{"formula": "Co5Al", "sg": "Cmmm", "xc": "r²SCAN", "remark": "without LO-TO splitting", "highest optical phonon frequency at Γ [cm^-1]": 350}
{"formula": "ordered Ga0.25Al0.75N", "sg": "P-4m2", "case": "under biaxial strain of -1% in the (100) plane", "xc": "r²SCAN", "strain energy per atom [meV/atom]": 3.383, "mean biaxial stress (tension positive) [GPa]": -4.807}